1. amorphous gallium zinc oxide with an atomic Ga:Zn ratio of 5:1, O atom (neighbours Ga at 1.89 Å (which has 4 O), Ga at 1.89 Å (3 O), Ga at 1.90 Å (4 O); 3.35 Å from the defect) at an O vacancy holding one H (charge 0; as H on metal; the missing O was bonded to 3 Ga; nearest metals Ga at 1.7 Å, Ga at 1.9 Å, Ga at 2.1 Å, Ga at 3.4 Å and Ga at 3.5 Å): LAK on r²SCAN geometries (remark: a learned potential made the glass; it may ionize in a larger cell; this form is never the stable one in HSE06) s contribution to the local spin moment in the PAW sphere 0.007 electrons, p spin population ρ_p inside the atom's PAW sphere 0.029 electrons
2. amorphous gallium zinc oxide with an atomic Ga:Zn ratio of 1:5, O atom (neighbours Ga at 1.81 Å (which has 4 O), Zn at 1.90 Å (4 O), Zn at 1.95 Å (3 O); 2.83 Å from the defect) at an O vacancy (charge +1; the missing O was bonded to 1 Ga and 3 Zn; nearest metals Zn at 1.4 Å, Zn at 2.1 Å, Zn at 2.2 Å, Ga at 2.3 Å and Zn at 3.4 Å): HSE06 on r²SCAN geometries (remark: a learned potential made the glass; this form is never the stable one in HSE06) s contribution to the local spin moment in the PAW sphere 0.005 electrons, p spin population ρ_p inside the atom's PAW sphere 0.039 electrons
3. amorphous indium gallium zinc oxide with an atomic ratio of In:Ga:Zn = 4:1:1, In atom (neighbours O at 2.11, 2.15, 2.16, 2.17 and 2.20 Å; nearest metal Ga at 3.22 Å; 6.38 Å from the defect) at an O vacancy holding one H (charge 0; as H on metal; the missing O was bonded to 2 In, 1 Ga and 1 Zn; nearest metals Zn at 2.0 Å, In at 2.3 Å, In at 2.3 Å, Ga at 2.3 Å and Ga at 3.3 Å): LAK on r²SCAN geometries (remark: a learned potential made the glass; it may ionize in a larger cell; this form is never the stable one in HSE06) s contribution to the local spin moment in the PAW sphere 0.004 electrons, p spin population ρ_p inside the atom's PAW sphere 0.002 electrons, d component of the site-projected spin magnetisation (PAW sphere) 0.001 electrons
4. low-density amorphous InGaZnO4 (4.75 g/cm³), Zn atom (neighbours O at 1.89, 1.92, 1.99 and 2.14 Å; nearest metal Zn at 2.73 Å; 2.5 Å from the defect) at an O vacancy holding two H (charge +1; as two H on metals; the missing O was bonded to 1 In and 3 Zn; nearest metals Zn at 1.8 Å, In at 2.0 Å, Zn at 2.1 Å, Zn at 3.0 Å and Zn at 3.1 Å): HSE06 on r²SCAN geometries (remark: a learned potential made the glass; the structure isn't a minimum in HSE06; this form is never the stable one in HSE06) s contribution to the local spin moment in the PAW sphere -0.002 electrons, p spin population ρ_p inside the atom's PAW sphere -0.003 electrons, d component of the site-projected spin magnetisation (PAW sphere) 0.004 electrons
5. amorphous In-Ga-Zn oxide (In:Ga:Zn = 4:2:3), O atom (neighbours Ga at 1.84 Å (which has 3 O), Zn at 1.97 Å (4 O), In at 2.11 Å (5 O), In at 2.63 Å (6 O); 2.82 Å from the defect) at an O vacancy (charge +1; the missing O was bonded to 1 In, 1 Ga and 1 Zn; nearest metals Ga at 1.7 Å, In at 2.0 Å, Zn at 2.3 Å, In at 3.2 Å and Zn at 3.4 Å): LAK on r²SCAN geometries (remark: a learned potential made the glass; this form is never the stable one in HSE06) s contribution to the local spin moment in the PAW sphere 0.003 electrons, p spin population ρ_p inside the atom's PAW sphere 0.055 electrons
6. amorphous In-Ga-Zn oxide (In:Ga:Zn = 1:3:6), Ga atom (neighbours O at 1.84, 1.86 and 1.86 Å; nearest metal Ga at 2.61 Å; 3.25 Å from the defect) with the most spin in its sphere at an O vacancy holding one H (charge 0; as H on metal; the missing O was bonded to 1 Ga and 3 Zn; nearest metals Zn at 1.5 Å, Ga at 2.1 Å, Zn at 2.6 Å, Zn at 3.1 Å and Ga at 3.2 Å): r²SCAN (remark: a learned potential made the glass; this form is never the stable one in HSE06) s contribution to the local spin moment in the PAW sphere 0.054 electrons, p spin population ρ_p inside the atom's PAW sphere 0.093 electrons, d component of the site-projected spin magnetisation (PAW sphere) 0.015 electrons
7. amorphous indium zinc oxide with an atomic In:Zn ratio of 1:3, H atom (neighbours Zn at 1.61 Å (which has 3 O), Zn at 1.76 Å (4 O); nearest O at 2.67 and 2.73 Å; H at 1.84 Å) at an O vacancy holding two H (charge +1; as two H on metals; the missing O was bonded to 2 In and 2 Zn; nearest metals Zn at 1.8 Å, Zn at 2.4 Å, In at 2.5 Å, In at 2.6 Å and Zn at 2.7 Å): r²SCAN (remark: a learned potential made the glass; the structure isn't a minimum in HSE06; this form is never the stable one in HSE06) s contribution to the local spin moment in the PAW sphere 0.043 electrons
8. amorphous In-Ga oxide (In:Ga = 1:2), In atom (neighbours O at 2.03, 2.07, 2.09 and 2.13 Å; nearest metal Ga at 3.00 Å; 2.09 Å from the defect) at an O vacancy (charge +1; the missing O was bonded to 2 In and 2 Ga; nearest metals Ga at 1.8 Å, In at 2.1 Å, In at 2.2 Å, Ga at 2.5 Å and Ga at 3.8 Å): HSE06 on r²SCAN geometries (remark: a learned potential made the glass; this form is never the stable one in HSE06) s contribution to the local spin moment in the PAW sphere 0.011 electrons, p spin population ρ_p inside the atom's PAW sphere 0.011 electrons, d component of the site-projected spin magnetisation (PAW sphere) 0.009 electrons
9. amorphous indium gallium zinc oxide with an atomic ratio of In:Ga:Zn = 3:1:2, O atom (neighbours Zn at 1.95 Å (which has 4 O), Zn at 2.00 Å (4 O), In at 2.14 Å (3 O), In at 2.25 Å (6 O); 3.32 Å from the defect) at an O vacancy (charge +1; the missing O was bonded to 1 In, 1 Ga and 2 Zn; nearest metals In at 1.8 Å, Zn at 2.2 Å, Zn at 2.6 Å, Ga at 3.0 Å and Ga at 3.6 Å): r²SCAN (remark: a learned potential made the glass; this form is never the stable one in HSE06) s contribution to the local spin moment in the PAW sphere 0.005 electrons, p spin population ρ_p inside the atom's PAW sphere 0.052 electrons
10. amorphous indium zinc oxide with an atomic In:Zn ratio of 1:2, Zn atom (neighbours O at 1.96, 2.00, 2.02 and 2.06 Å; H at 1.80 Å; nearest metal In at 3.01 Å; 1.8 Å from the defect) at interstitial H (charge 0; as H on metal; nearest metals Zn at 1.7 Å, Zn at 1.8 Å, Zn at 2.9 Å, In at 3.1 Å and Zn at 3.2 Å): HSE06 on r²SCAN geometries (remark: a learned potential made the glass; this form is never the stable one in HSE06) s contribution to the local spin moment in the PAW sphere -0.009 electrons, p spin population ρ_p inside the atom's PAW sphere 0.002 electrons, d component of the site-projected spin magnetisation (PAW sphere) 0.049 electrons
11. Ga2O3 in the amorphous phase, H atom (nearest O at 0.979 and 2.42 Å; its O has Ga at 2.11 Å (which has 5 O), Ga at 2.13 Å (5 O), Ga at 2.24 Å (6 O)) at interstitial H (charge 0; as a hydroxyl; nearest metals Ga at 2.2 Å, Ga at 2.6 Å, Ga at 2.7 Å, Ga at 2.7 Å and Ga at 2.7 Å): r²SCAN (remark: a learned potential made the glass; this form is never the stable one in HSE06) s contribution to the local spin moment in the PAW sphere -0.004 electrons
12. amorphous In-Ga-Zn oxide (In:Ga:Zn = 1:1:2), Ga atom (neighbours O at 1.87, 1.87 and 1.87 Å; nearest metal Ga at 2.90 Å; 1.61 Å from the defect) with the most spin in its sphere at an O vacancy (charge +1; the missing O was bonded to 2 Ga and 1 Zn; nearest metals Ga at 1.6 Å, Ga at 2.0 Å, Zn at 2.3 Å, Zn at 3.5 Å and Ga at 3.6 Å): r²SCAN (remark: a learned potential made the glass; this form is never the stable one in HSE06) s contribution to the local spin moment in the PAW sphere 0.092 electrons, p spin population ρ_p inside the atom's PAW sphere 0.107 electrons, d component of the site-projected spin magnetisation (PAW sphere) 0.005 electrons
13. amorphous indium zinc oxide with an atomic In:Zn ratio of 1:5, In atom (neighbours O at 2.07, 2.10, 2.12, 2.21 and 2.27 Å; nearest metal Zn at 2.98 Å; 4.36 Å from the defect) at interstitial H (charge 0; as H on metal; nearest metals Zn at 1.7 Å, Zn at 1.8 Å, Zn at 2.9 Å, Zn at 3.2 Å and Zn at 3.2 Å): LAK on r²SCAN geometries (remark: a learned potential made the glass; this form is never the stable one in HSE06) s contribution to the local spin moment in the PAW sphere -0.001 electrons, p spin population ρ_p inside the atom's PAW sphere 0.000 electrons, d component of the site-projected spin magnetisation (PAW sphere) 0.001 electrons
14. amorphous indium gallium zinc oxide with an atomic ratio of In:Ga:Zn = 1:3:2, H atom (nearest O at 0.990 and 2.41 Å; its O has Ga at 1.96 Å (which has 5 O), In at 2.18 Å (6 O), Zn at 2.29 Å (5 O)) at an O vacancy holding two H (charge +1; as one H on metal and a hydroxyl; the missing O was bonded to 2 Ga and 2 Zn; nearest metals Zn at 1.7 Å, Ga at 1.9 Å, Ga at 2.3 Å, Zn at 2.5 Å and Ga at 3.4 Å): HSE06 on r²SCAN geometries (remark: a learned potential made the glass; it may ionize in a larger cell; this form is never the stable one in HSE06) s contribution to the local spin moment in the PAW sphere -0.004 electrons
15. amorphous In2O3, In atom (neighbours O at 2.12, 2.14, 2.18, 2.21, 2.22 and 2.29 Å; nearest metal In at 3.00 Å; 4.63 Å from the defect) at an O vacancy holding one H (charge 0; as H on metal; the missing O was bonded to 3 In; nearest metals In at 1.6 Å, In at 2.1 Å, In at 2.4 Å, In at 3.1 Å and In at 3.8 Å): r²SCAN (remark: a learned potential made the glass; this form is never the stable one in HSE06) s contribution to the local spin moment in the PAW sphere 0.003 electrons, p spin population ρ_p inside the atom's PAW sphere 0.003 electrons, d component of the site-projected spin magnetisation (PAW sphere) 0.002 electrons
16. amorphous indium gallium zinc oxide with an atomic ratio of In:Ga:Zn = 1:2:1, In atom (neighbours O at 2.12, 2.18, 2.20, 2.20, 2.21 and 2.30 Å; nearest metal Zn at 3.11 Å; 6.17 Å from the defect) at an O vacancy holding one H (charge 0; as H on metal; the missing O was bonded to 1 In and 2 Ga; nearest metals Ga at 1.9 Å, In at 2.1 Å, Ga at 2.6 Å, Zn at 2.7 Å and In at 3.3 Å): r²SCAN (remark: a learned potential made the glass; this form is never the stable one in HSE06) s contribution to the local spin moment in the PAW sphere 0.002 electrons, p spin population ρ_p inside the atom's PAW sphere 0.001 electrons, d component of the site-projected spin magnetisation (PAW sphere) 0.001 electrons